DFT results

## Bi₈K₃Rb in P4̄m2
r²SCAN+D3(BJ) results
remark: doubtful: it includes the strain energy of another functional's geometry
mixing enthalpy with respect to Fd3̄m KBi₂ and Fd3̄m RbBi₂: 0.794 meV/atom